ZB gallium arsenide, substitutional zinc on the gallium site adjacent to an arsenic vacancy defect, total spin moment of 0 μB in the 0 charge state and 1 μB in the -1 charge state, with a metastable structure in the 0 charge state
functional: r2SCAN meta-GGA
remark: one charge is never the lowest (negative U); other motions may carry the capture; such barriers missed their lab check, and real ones can be far lower
nonradiative hole capture barrier in the Marcus approximation, charge state -1 before capture: 0.10 eV